non-crystalline InGaZnO4 formed by cooling at 3 kelvin per picosecond, O atom (bonded to 1 Ga and 3 Zn; 3.21 Å from the defect) at an O vacancy holding two H (charge 0; as two H on metals; the missing O was bonded to 3 In and 1 Zn; nearest metals Zn at 1.9 Å, In at 2.2 Å, In at 2.2 Å, In at 2.3 Å and Ga at 3.1 Å) / r2SCAN (remark: not checked against measurements; a learned potential made the glass; with the core hole its sign may differ) / ΔEB(O 1s, initial state) with respect to the pristine-film O average: 0.12 eV / O 1s binding energy shift in the initial-state approximation, relative to the same atom without the defect: 0.11 eV